W2SSe3 (space group P2/m, no. 10), two-dimensional (2D) nanosheet, 2 layers by PET-OMat-S+D3(BJ) (machine-learned potential) => cleavage energy 0.56 J/m2
Al4GeO8 (space group C2/m, no. 12) by PBEsol => computed band gap 3.88 eV
HfZrTi2O8 (space group Imm2, no. 44), (100)-oriented surface, 10.1 Å film by PBE => surface energy 0.80 J/m2
TiPtSiGe (space group Pmn2_1, no. 31), (100)-oriented surface, 7.2 Å film by PBE => mean distance to the nearest neighbour 2.511 Å, distance between the film's outermost nuclei 5.788 Å, shortest distance between two atoms 2.478 Å
GeC (space group P63/mmc), sheet, 2 layers by rev-vdW-DF2 => cleavage energy 0.33 J/m2
Ni7Si4 (space group P-6m2), Al substituting for Si (3-fold site), 25% Al by rSCAN (remark: doubtful: the average over energy may be far from the value at the Fermi level itself, and can even change the other way) => density of states within about 0.4 eV of the Fermi level 0.483 states/eV per atom
Hf2SiGeO8 (space group P-1) by PBE => energy of formation -2.65 eV/atom
Ru4Co3 (space group R-3m), (11-20) surface, 3.9 Å film by PBEsol => work function 4.45 eV
Al5GaN6 (space group P31m, no. 157), Cd_Al defect (site 2 of 2), 20% Cd by r2SCAN+rVV10 => largest spin moment on one atom 0.184 μB
LuOBiS2 (space group P4/nmm), sheet, 2 layers by PBE+D4 => electron affinity 4.21 eV
MnPBr (space group Pca2_1, no. 29), (100)-oriented surface, 11.7 Å film by PBE (remark: not the ground state) => mean distance to the nearest neighbour 2.306 Å, distance between the film's outermost nuclei 13.24 Å, shortest distance between two atoms 2.171 Å
ScP (space group P6_3/mmc, no. 194), (11-20)-oriented surface, 9.2 Å film by PET-MAD-S 1.6 (machine-learned potential) => surface energy 1.57 J/m2
In2Al3As2Sb3 (space group Cm, no. 8), As_In (q = 0) defect (next to 4 Sb), 30-atom cell, from the pure elements by MACE-MPA-0+D3(BJ) (machine-learned potential) => defect formation energy 0.88 eV
HfSe2, V_Se (q = 0) defect in a sheet, 36-atom cell, Hf-rich by LDA (remark: doubtful: it includes the strain energy of another functional's geometry) => defect formation energy 1.27 eV
Hf3CoPd2Ge3 (space group Amm2, no. 38), (010)-oriented surface, 17.7 Å film by PBE => mean distance to the nearest neighbour 2.586 Å, distance between the film's outermost nuclei 16.15 Å, shortest distance between two atoms 2.420 Å
Ni2GaAs (space group Pmn2_1, no. 31), (100)-oriented surface, 3.5 Å film by LDA => density of states within about 0.2 eV of the Fermi level 0.799 states/eV per atom